First-principles data

[GGA-PBEsol] ordered AlAs0.5Sb0.5 in Pm: formation energy = -0.24 eV/atom
[r²SCAN] Ga2AsBi in I-42d, (110) surface, t_film = 19.1 Å: surface energy = 0.54 J/m2
[SevenNet-0 (machine-learned potential)] ordered AgTe0.5SSe0.5 in Cc, V_Ag (q = 0) defect (next to 3 S and 1 Se), 48-site supercell, all Δμ = 0 relative to the elemental phases: formation energy = 0.52 eV
[BLYP] SnSi6 in Cm, neutral Sn vacancy (site 1 of 2), 42-atom cell (remark: doubtful): net spin moment of the cell = 0.375 μB, largest spin moment on one atom = 0.028 μB